DFT results

Task: estimate the DFT-HSE06 result for K₆Ni₃Si₄₆ in Pm3̄ (no spin).
Answer: calculated band gap 0.00 eV

Q: What does DFT-r2SCAN give for uvarovite garnet Ca₃Cr₂Si₃O₁₂?
A: The calculated band gap is 3.36 eV.